First-principles data

Task: estimate the r2SCAN result for In on Si's site near Si on Co's site in CoSi2 [Fm-3m].
Answer: off-site displacement of In relative to the nearest Si site of the defect-free lattice 0.04 angstrom